{"compound": "amorphous Si3N4 with 4.3 NH2 and 4.3 NH per nm²", "system": "reaction [C3H4F3S]* + MoO2Cl2 → Cl* + [C3H4F3S]MoO2Cl at a full inhibitor layer of CF3C2H4SH (bound by CF3C2H4SH + NH2* → C3H4SF3* + NH3; 3.4 per nm²), less one molecule per cell,, 1.16 nm² cell, gas at 10 Pa", "method": "transition-state theory on HSE06-D3(BJ)//r2SCAN+rVV10", "remark": "not checked against measurements; a higher saddle may lie on the way; a lower path may exist; an unconfirmed saddle; its edge-sharing tetrahedra may be unusually reactive; one patch of a glass that a learned potential made; the by-product is still bonded; the reference layer relaxed to a lower form; the slab has a lower form; with estimated vibrations", "log10 of the net rate per site in s⁻¹ at 250 °C, ignoring competing reactions": -6.3, "log10 of the net rate per site in s⁻¹ at 400 °C, ignoring competing reactions": -5.1, "log10 of the net rate per site in s⁻¹ at 550 °C, ignoring competing reactions": -4.4}
{"compound": "Si(100)-(2×1), with one Cl on each dimer atom", "system": "reaction Cl* + SiHCl3 → H* + SiCl4, 1.18 nm² cell, gas at 10 Pa", "method": "transition-state theory on optB88-vdW//r2SCAN+rVV10", "remark": "r2SCAN+rVV10 missed its lab check on sticking probabilities", "log10 of the net rate per site in s⁻¹ at 150 °C, ignoring competing reactions": -19.1, "log10 of the net rate per site in s⁻¹ at 250 °C, ignoring competing reactions": -15.5, "log10 of the net rate per site in s⁻¹ at 350 °C, ignoring competing reactions": -13.1, "log10 of the net rate per site in s⁻¹ at 450 °C, ignoring competing reactions": -11.3}
{"compound": "amorphous HfO2 surface with an OH density of 6.7 nm⁻²", "system": "reaction [I]* + Hf(NMe2)4 → NMe2* + [I]Hf(NMe2)3 (Hf(NMe2)4 = tetrakis(dimethylamido)hafnium) at a full inhibitor layer of iodoethane (bound by EtI → C2H5* + I*; 1.7 per nm²), cell footprint 1.19 nm², gas pressure set to 10 Pa", "method": "transition-state theory on ωB97M-V//r2SCAN+rVV10", "remark": "not checked against measurements; crowded by its periodic images; from a constrained structure, not a true saddle; one patch of a glass that a learned potential made; other bonds change too; the adsorbed product is only the whole precursor, with a bridging ligand; the constraint may raise the top; with estimated vibrations", "log10 of the net rate per site in s⁻¹ at 150 °C, ignoring competing reactions": -2.9, "log10 of the net rate per site in s⁻¹ at 250 °C, ignoring competing reactions": -3.8, "log10 of the net rate per site in s⁻¹ at 350 °C, ignoring competing reactions": -4.5}
{"compound": "amorphous SiO2 surface with an OH density of 4.1 nm⁻²", "system": "reaction [C2H3O2]* + Ru(cymene)(chd) → [C2H3O2]Ru(cymene)* + chd (Ru(cymene)(chd) = (1,3-cyclohexadiene)(p-cymene)ruthenium) at a full inhibitor layer of acetic acid (bound by AcOH + OH* → C2H3O2* + H2O; 3.4 per nm²), cell footprint 1.45 nm², gas pressure set to 10 Pa", "method": "transition-state theory on rev-vdW-DF2//r2SCAN+rVV10", "remark": "not checked against measurements; from a constrained structure, not a true saddle; one patch of a glass that a learned potential made; the products lie above the transition state; the slab has a lower form; with estimated vibrations", "log10 of the net rate per site in s⁻¹ at 150 °C, ignoring competing reactions": -31.6, "log10 of the net rate per site in s⁻¹ at 250 °C, ignoring competing reactions": -25.6, "log10 of the net rate per site in s⁻¹ at 350 °C, ignoring competing reactions": -21.6}
{"compound": "amorphous Al2O3 surface with an OH density of 7.2 nm⁻²", "system": "reaction O-H* + SiMe3Cl → O-SiMe3* + HCl (SiMe3Cl = chlorotrimethylsilane), cell footprint 1.11 nm², gas pressure set to 10 Pa", "method": "transition-state theory on HSE06-D3(BJ)//r2SCAN+rVV10", "remark": "r2SCAN+rVV10 missed its lab check on sticking probabilities; a lower path may exist; one patch of a glass that a learned potential made; other bonds change too; the slab has a lower form", "log10 of the net rate per site in s⁻¹ at 150 °C, ignoring competing reactions": 1.9, "log10 of the net rate per site in s⁻¹ at 250 °C, ignoring competing reactions": 1.2, "log10 of the net rate per site in s⁻¹ at 350 °C, ignoring competing reactions": 0.8, "log10 of the net rate per site in s⁻¹ at 450 °C, ignoring competing reactions": 0.5}
{"compound": "AlN(0001), with NH2 on three in four of the top Al atoms and NH3 on the rest", "system": "reaction NH2* + EtOH → OEt* + NH3 (EtOH = ethanol), 1.00 nm² cell, gas at 10 Pa", "method": "transition-state theory on r2SCAN+rVV10", "remark": "this method missed its lab check on sticking probabilities; an unconfirmed saddle; the polar slab has an unscreened field; with estimated vibrations", "log10 of the net rate per site in s⁻¹ at 150 °C, ignoring competing reactions": -30.4, "log10 of the net rate per site in s⁻¹ at 250 °C, ignoring competing reactions": -24.8, "log10 of the net rate per site in s⁻¹ at 350 °C, ignoring competing reactions": -21.0, "log10 of the net rate per site in s⁻¹ at 450 °C, ignoring competing reactions": -18.2}
{"compound": "amorphous InGaZnO4 surface with an OH density of 6.9 nm⁻²", "system": "reaction O-[C3H9Si]* + Ru(EtCp)2 → O-Ru(EtCp)* + [C3H9Si]EtCp (Ru(EtCp)2 = bis(ethylcyclopentadienyl)ruthenium) at a full inhibitor layer of (dimethylamino)trimethylsilane (bound by SiMe3(NMe2) + H* → SiC3H9* + C2H7N; 3.4 per nm²), less one molecule per cell,, cell footprint 1.16 nm², gas pressure set to 10 Pa", "method": "transition-state theory on optB88-vdW//r2SCAN+rVV10", "remark": "not checked against measurements; from a constrained structure, not a true saddle; one patch of a glass that a learned potential made; the final products' energy is unknown; the slab has a lower form; with estimated vibrations", "log10 of the net rate per site in s⁻¹ at 150 °C, ignoring competing reactions": -58.6, "log10 of the net rate per site in s⁻¹ at 250 °C, ignoring competing reactions": -47.8, "log10 of the net rate per site in s⁻¹ at 350 °C, ignoring competing reactions": -40.4}
{"compound": "clean W(110) surface", "system": "reaction Hf(NMe2)4 → Hf(NMe2)3* + NMe2* (Hf(NMe2)4 = tetrakis(dimethylamido)hafnium) at a full inhibitor layer of butylamine (bound by BuNH2 → C4H10N* + ½ H2; 6.1 per nm²), less one molecule per cell,, cell footprint 1.48 nm², gas pressure set to 10 Pa", "method": "transition-state theory on r2SCAN+rVV10", "remark": "not checked against measurements; from a constrained structure, not a true saddle; the final products' energy is unknown; with estimated vibrations", "log10 of the net rate per site in s⁻¹ at 150 °C, ignoring competing reactions": -75.2, "log10 of the net rate per site in s⁻¹ at 250 °C, ignoring competing reactions": -62.1, "log10 of the net rate per site in s⁻¹ at 350 °C, ignoring competing reactions": -53.3}
{"compound": "Cu2O(100) with bridging OH at an areal density of 5.6/nm², standing in for copper's native oxide", "system": "reaction O-H* + RuO4 → O-RuO3(OH)*, cell footprint 1.43 nm², gas pressure set to 10 Pa", "method": "transition-state theory on optB88-vdW//r2SCAN+rVV10", "remark": "r2SCAN+rVV10 missed its lab check on sticking probabilities; a lower path may exist; a structure isn't fully relaxed; an electron probably moves on adsorption; its electronic state is in doubt; the path was followed in a higher electronic state; the product can fall back, so it assumes a further step that takes 1 s", "log10 of the net rate per site in s⁻¹ at 150 °C, ignoring competing reactions": -5.5, "log10 of the net rate per site in s⁻¹ at 250 °C, ignoring competing reactions": -4.7, "log10 of the net rate per site in s⁻¹ at 350 °C, ignoring competing reactions": -4.3, "log10 of the net rate per site in s⁻¹ at 450 °C, ignoring competing reactions": -4.7}
{"compound": "clean Ru(0001) surface", "system": "reaction CoCp(CO)2 → Co(C5H5)(CO)* + CO* (CoCp(CO)2 = dicarbonyl(cyclopentadienyl)cobalt) at a full inhibitor layer of acetylacetone (enol) (bound by Hacac → C5H7O2* + ½ H2; 2.5 per nm²), less one molecule per cell,, cell footprint 1.57 nm², gas pressure set to 10 Pa", "method": "transition-state theory on r2SCAN+rVV10", "remark": "not checked against measurements; from a constrained structure, not a true saddle; with estimated vibrations", "log10 of the net rate per site in s⁻¹ at 150 °C, ignoring competing reactions": 4.3, "log10 of the net rate per site in s⁻¹ at 250 °C, ignoring competing reactions": 4.2, "log10 of the net rate per site in s⁻¹ at 350 °C, ignoring competing reactions": 4.2}
{"compound": "bare Cu(111)", "system": "reaction HfCp(NMe2)3 → C11H22HfN3* + H* (by C-H scission; HfCp(NMe2)3 = (cyclopentadienyl)tris(dimethylamido)hafnium) at a full inhibitor layer of HCOOH (bound by HCOOH → CHO2* + ½ H2; 6.7 per nm²), 1.48 nm² cell, gas at 10 Pa", "method": "transition-state theory on rev-vdW-DF2//r2SCAN+rVV10", "remark": "not checked against measurements; an unconfirmed saddle; assumes that the H is carried off; the inhibitors move aside, over an unknown barrier; with estimated vibrations", "log10 of the net rate per site in s⁻¹ at 150 °C, ignoring competing reactions": -0.1, "log10 of the net rate per site in s⁻¹ at 250 °C, ignoring competing reactions": -0.6, "log10 of the net rate per site in s⁻¹ at 350 °C, ignoring competing reactions": -0.9}
{"compound": "clean TiN(100) surface", "system": "reaction Ru(EtCp)2 → C14H17Ru* + H* (by C-H scission, on the surface's metal atoms; Ru(EtCp)2 = bis(ethylcyclopentadienyl)ruthenium) at a full inhibitor layer of benzotriazole (bound by benzotriazole → C6H4N3* + ½ H2; 5.0 per nm²), less one molecule per cell,, cell footprint 1.78 nm², gas pressure set to 10 Pa", "method": "transition-state theory on r2SCAN+rVV10", "remark": "not checked against measurements; from a constrained structure, not a true saddle; the final products' energy is unknown; with estimated vibrations", "log10 of the net rate per site in s⁻¹ at 150 °C, ignoring competing reactions": -35.4, "log10 of the net rate per site in s⁻¹ at 250 °C, ignoring competing reactions": -28.8, "log10 of the net rate per site in s⁻¹ at 350 °C, ignoring competing reactions": -24.3}
{"compound": "clean Mo(110) surface", "system": "reaction MoO2Cl2 → MoO2Cl* + Cl* at a full inhibitor layer of (dimethylamino)trimethylsilane (bound by SiMe3(NMe2) → SiC5H14N* + ½ H2; 2.0 per nm²), less one molecule per cell,, cell footprint 1.54 nm², gas pressure set to 10 Pa", "method": "transition-state theory on r2SCAN+rVV10", "remark": "not checked against measurements; the product can fall back, so it assumes a further step that takes 1 s; with estimated vibrations", "log10 of the net rate per site in s⁻¹ at 250 °C, ignoring competing reactions": -1.2, "log10 of the net rate per site in s⁻¹ at 400 °C, ignoring competing reactions": -1.0, "log10 of the net rate per site in s⁻¹ at 550 °C, ignoring competing reactions": -0.8}
{"compound": "amorphous MoO3 with 4.1 OH/nm² (model of the native oxide on Mo)", "system": "reaction SiMe3(NMe2) → SiMe3* + NMe2* (SiMe3(NMe2) = (dimethylamino)trimethylsilane), cell footprint 1.46 nm², gas pressure set to 10 Pa", "method": "transition-state theory on r2SCAN+rVV10", "remark": "this method missed its lab check on sticking probabilities; a lower, reacted state exists; an electron probably moves on adsorption; one patch of a glass that a learned potential made; the adsorbed molecule is an ion; the product can fall back, so it assumes a further step that takes 1 s; with estimated vibrations", "log10 of the net rate per site in s⁻¹ at 150 °C, ignoring competing reactions": -6.6, "log10 of the net rate per site in s⁻¹ at 250 °C, ignoring competing reactions": -5.9, "log10 of the net rate per site in s⁻¹ at 350 °C, ignoring competing reactions": -5.9, "log10 of the net rate per site in s⁻¹ at 450 °C, ignoring competing reactions": -7.0}
{"compound": "amorphous TiO2 (4.1 OH per nm²) with Ru(tmm)(CO)3 chemisorbed as O-Ru(CO)3(tmm·H)* via H transfer from O-H* to the tmm ligand", "system": "reaction Ru(CO)3(tmm·H)* + H2 → RuH(CO)3(tmm·H)* + H* (with that H on an atom that held the fragment, and then RuC7H8O3 leaves to the gas), cell footprint 1.46 nm², gas pressure set to 10 Pa", "method": "transition-state theory on ωB97M-V//r2SCAN+rVV10", "remark": "not checked against measurements; a lower path may exist; an upper limit; one patch of a glass that a learned potential made", "log10 of the net rate per site in s⁻¹ at 150 °C, ignoring competing reactions": -10.0, "log10 of the net rate per site in s⁻¹ at 250 °C, ignoring competing reactions": -7.5, "log10 of the net rate per site in s⁻¹ at 350 °C, ignoring competing reactions": -5.7, "log10 of the net rate per site in s⁻¹ at 450 °C, ignoring competing reactions": -4.5}
{"compound": "clean NiAl(110) surface", "system": "reaction Mo(CO)6 → Mo(CO)5* + CO*, cell footprint 0.92 nm², gas pressure set to 10 Pa", "method": "transition-state theory on r2SCAN+rVV10", "remark": "this method missed its lab check on sticking probabilities; the product can fall back, so it assumes a further step that takes 1 s", "log10 of the net rate per site in s⁻¹ at 150 °C, ignoring competing reactions": 4.2, "log10 of the net rate per site in s⁻¹ at 250 °C, ignoring competing reactions": 3.2, "log10 of the net rate per site in s⁻¹ at 350 °C, ignoring competing reactions": 0.6, "log10 of the net rate per site in s⁻¹ at 450 °C, ignoring competing reactions": -1.3}